First-principles data

Within r2SCAN+rVV10, GeTeS [P21/c] is found to have a hole mass in the lightest direction of 0.69 mₑ, a hole mass in the heaviest direction of 6.57 mₑ, a distance from the holes' edge to the other spin's of 0.00 eV and a holes' distance to the next band at their edge of 0.27 eV. Within r2SCAN, against HSE06's band edges, the point defect Sc_Zr in polar orthorhombic zirconia is found to have a defect's donor level, below the conduction-band bottom of 4.56 eV, a defect's deepest level, from the nearer band edge of 0.94 eV and a defect's acceptor level, above the valence-band top of 0.94 eV. Within r²SCAN, Sc5Cu2 [I4/mmm] is found to have a largest atomic moment of 0.63 μB, a magnetisation of 0.09 T, a size of the spin polarisation at Fermi level of 22 % and a lead of parallel spins over the best other order of 8 meV per magnetic atom. Within r²SCAN, ZnInAsTe [Pca21] is found to have a density of 5.57 g/cm³, an energy above competing phases of 14 meV/atom and a cohesive energy of 2.71 eV/atom. Ta2Cr2C3 [R-3m] was studied in r²SCAN, where its largest atomic moment equals 1.92 μB, its magnetisation equals 0.00 T, its size of the spin polarisation at Fermi level equals 0.00 % and its lead of parallel spins over the best other order equals -130.9 meV per magnetic atom. Within HSE, Tl2ZnTe2 [Ibam] is found to have a calculated band gap of 0.9 eV. Within r²SCAN, Ti3V2Si3 [P63/mcm] is found to have a largest atomic moment of 0.73 μB, a magnetisation of 0.00 T, a size of the spin polarisation at Fermi level of 0.00 % and a lead of parallel spins over the best other order of -16 meV per magnetic atom. Within r2SCANh, ordered Ba0.125Sr0.875Cu2SiSe4 [I222] is found to have a calculated band gap of 1.9 eV. Within r²SCAN, ScNi3Ge2 [C2/m] is found to have an energy of formation of -0.6 eV/atom. Within r²SCAN, the Ba4CoNbO8(010) surface [Cmmm] is found to have an adsorption energy of H on an anion of -1.06 eV. Rb2Pt2Ge [Cccm] (no spin) was studied in optB86b-vdW, where its calculated band gap equals 0.0 eV. The (10-12) surface of HfSe [P-6m2] was studied in r²SCAN, where its surface energy equals 1.4 J/m2. Within r²SCAN, the ordered In0.2Al0.8Sb(120) surface [I-4] is found to have a surface energy of 0.6 J/m2. Within a hydrogen-like model (on r2SCAN+rVV10's band mass), interstitial I in HgCd2Te3 [Cc] (remark: a hydrogen-like estimate) is found to have a defect's donor level, below the conduction-band bottom of 0.01 eV and a defect's deepest level, from the nearer band edge of 0.01 eV. Within RPA, on RPBE's structures, the BaRh5Sb3(001) surface [Cmcm] is found to have an adsorption energy of CO in the RPA of -1.93 eV. the ThMoSi2(110) surface [Pnma] was studied in r2SCAN+rVV10, where its work function equals 3.7 eV. Within r²SCAN, the PdCu5Ga2(113) surface [P-4m2] is found to have a surface energy of 1.4 J/m2. 2H-molybdenum diselenide [P63/mmc] was studied in vdW-DF3-opt2, where its net moment equals 0.0 μB/atom. Within r²SCAN, the (102) surface of Mn5SiB2 [I4/mcm] is found to have a surface energy of 2.3 J/m2. CaZrN2 [R-3m] was studied in HSE06 with spin-orbit coupling where it matters, over all directions, where its mean electron mass equals 0.32 m_e. Y2Co2Ga [Immm] was studied in r²SCAN, where its density equals 6.44 g/cm³, its energy above competing phases equals 70 meV/atom, its cohesive energy equals 4.43 eV/atom and its states at Fermi level equals 0.35 per eV per atom. Within r2SCAN+rVV10, the point defect Vac_Mg⁰ in MgBeSe2 [I-42d] is found to have a change of the net moment by a vacancy of 2 μB. Within r²SCAN, Ca4MgAu [F-43m] is found to have a volume of 33 Å³/atom. Within r2SCAN+rVV10, the RbSn3Te4(010) surface [Cmmm] (another cut) (remark: perhaps lowered by a distortion) is found to have a surface energy of 0.2 J/m2. Within r²SCAN, AgW23N48 [C2] is found to have a volume of 21 Å³/atom. BiGaTe [Pnma] was studied in r2SCAN+rVV10, where its energy of formation equals -0.3 eV/atom. Within r²SCAN, SmNi2P2 [I4/mmm] is found to have a density of 7.62 g/cm³, an energy above competing phases of -16 meV/atom and a states at Fermi level of 0.33 per eV per atom. Within r²SCAN, the (111) surface of Ta5W3 [P4/mmm] is found to have a surface energy of 3.1 J/m2. Gd3CuO6 [Ia-3] was studied in r2SCAN+rVV10, where its volume equals 14 Å³/atom. indium vanadate [Cmcm] was studied in HSE, where its bulk modulus in HSE06 equals 90 GPa, its shear modulus in HSE06 equals 46 GPa and its Young's modulus in HSE06 equals 119 GPa. Experimentally, it has a bulk modulus of 69 GPa (CrVO4-type). Ba2HfS4 [I4/mmm] (start: r²SCAN) was studied in G0W0 from r2SCAN, where its least direct gap by G0W0 from r2SCAN equals 2.28 eV and its excess of the least direct gap over the band gap by G0W0 from r2SCAN equals 0.21 eV. Within r²SCAN, the (10-10) surface of BaPd3Cu2 [P6/mmm] is found to have an adsorption energy of H by r2SCAN of -0.59 eV, an adsorption energy of S by r2SCAN of -2.20 eV and an adsorption energy of H less that of S by r2SCAN of 1.61 eV.